DFT results

r2SCAN+rVV10 gives LiSbSe₂ (space group C2/c, #15) a net magnetic moment of 0.00 μB/atom.
r2SCAN gives Ca₂MgI₆ (calcium magnesium iodide) (space group P3̄1m, #162) a net magnetic moment of 0.00 μB/atom.
r2SCAN gives Cu4ZrO4 (space group R-3m) a net magnetic moment of 0.00 μB/atom.
r2SCAN predicts that Mn₂AlGe₂ (manganese aluminum germanide) (space group P4/nmm, #129) (remark: the magnetic order is undecided) has a net magnetic moment of 0.13 μB/atom.
r2SCAN+rVV10 gives InNaGeAs (space group R3̄m, #166) a net magnetic moment of 0.00 μB/atom.
r2SCAN gives CuNiFe₂Er₄C₄ (space group P4₂/mmc, #131) (remark: 4f moments left out) a net magnetic moment of 0.00 μB/atom.
PBEsol predicts that Ti₂Fe₃Al intermetallic (space group R3̄m, #166) has a net magnetic moment of 0.54 μB/atom.
r2SCAN+rVV10 gives TiSn2O4 (space group P42/mbc) a net magnetic moment of 0.00 μB/atom.
r2SCAN+U gives GaV₃O₈ (gallium vanadium oxide) (space group Cm, #8) (remark: the magnetic order is undecided) a net magnetic moment of 0.17 μB/atom.
r2SCAN+U gives SrCu₂B₂O₆ (space group I4̄2m, #121) a net magnetic moment of 0.00 μB/atom.
r2SCAN predicts that Co₅Al₄Si (cobalt aluminum silicide) (space group P4/mmm, #123) (remark: the magnetic order is undecided) has a net magnetic moment of 0.17 μB/atom.
r2SCAN predicts that CaLa₃Mg₅ intermetallic (space group R3̄, #148) has a net magnetic moment of 0.00 μB/atom.